Calculated properties

Formula, Symmetry, System, Method, Remark, Result
wurtzite GaN, P63mc, "B on Ga's site next to interstitial Be, charge +2, atom: B with 3 N at 1.45 to 1.55 Å and 1 Be at 1.89 Å, part of the defect", r2SCAN ΔSCF, "such values missed their lab check, which had only other elements", "B 1s core-level binding energy shift relative to substitutional B on the Ga site in charge state 0 0.91 eV; initial-state component of the B 1s XPS chemical shift, referenced to boron substituting for gallium in the 0 charge state 0.91 eV; final-state contribution to the B 1s core-level shift relative to B on the Ga site in charge state 0 0.00 eV"
h-BN, P63/mmc, "N on B's site next to O on N's site, at the measured lattice, charge -1, atom: B with 1 O at 1.37 Å and 2 N at 1.45 Å, 1.4 Å from the defect", HSE06 ΔSCF on r2SCAN geometries, "such values missed their lab check, which had only other elements", B 1s binding energy shift with respect to the pristine bulk -0.45 eV
bare wurtzite ZnO(10-10), -, "B atom (in BCl2; bonded to 2 Cl, and to O of the surface) of reacted BCl3 (split into BCl2 (on O and Zn) and Cl (on Zn)), coverage 0.75 per nm²", PBEsol ΔSCF on r2SCAN+rVV10 geometries, "not checked against measurements; other products may be lower; less sure, as electrons probably drifted into a level that the hole pulls down", ΔBE(B 1s) vs. gas-phase BCl3 (reference B bonded to 3 Cl) -1.59 eV
"fluorinated monoclinic HfO2(-111), with 18.3 F per nm²", -, "B atom (bonded to 3 F, and to F of the surface) of intact adsorbed BF3, coverage 0.76 per nm²", HSE06 ΔSCF on r2SCAN+rVV10 geometries, "not checked against measurements; the surface is metastable, as it has a lower form; a bond of the surface opens", ΔBE(B 1s) vs. gas-phase BF3 (reference B bonded to 3 F) -1.32 eV
bare W(110) surface, -, "B atom (in B2H5; bonded to 3 H and B, and to 3 W of the surface) of the adsorbed product of the step B2H6 → H* + B2H5* (B2H6 dissociates at its B-H bond), coverage 0.88 per nm²", r2SCAN ΔSCF on r2SCAN+rVV10 geometries, not checked against measurements; the product may have lower forms, "B 1s binding energy shift with respect to B bound to 4 H and another B in gaseous B2H6 (adsorbate-free surface's work function added) -2.26 eV; B 1s core-level shift in the initial-state approximation (referenced to B bonded to 4 H and B in gas-phase B2H6, with the pre-adsorption work function added) 1.65 eV; final-state part of ΔBE(B 1s) vs. B bonded to 4 H and B in B2H6(g) (work function Φ of the adsorbate-free surface added) -3.91 eV"